Simulation summary

DFT (r2SCAN) predicts that BaRaPdO3 (barium radium palladium oxide) in C2/c, #15 has a Ra–neighbour distance averaged over the 7 closest atoms of 2.816 Å and a Ba–neighbour distance averaged over the 7 closest atoms of 2.802 Å.